Calculated properties

Q: What does DFT (PBE) give for Tc3Co (Pm-3m)?
A: The density of electronic states g(E) within roughly 0.4 eV on either side of the Fermi level is 1.059 states/eV per atom, the polycrystalline shear modulus in the Voigt-Reuss-Hill approximation is 140.9 GPa, the Hill-averaged Young's modulus is 364.2 GPa, the frequency of the highest optical mode at Γ in the computed cell is 167.0 1/cm, the directionally averaged bare plasma frequency is 7.507 eV and the (ρλ)_avg over directions is 5.320 10⁻¹⁶ Ω m².

Q: What does DFT (PBE) give for the neutral Nb vacancy (VNb) (site 1 of 2) in Nb2ZrHf3N6 (P3m1) (cell size N_atoms = 36)?
A: The density of electronic states g(E) within roughly 0.4 eV on either side of the Fermi level is 0.280 states/eV per atom.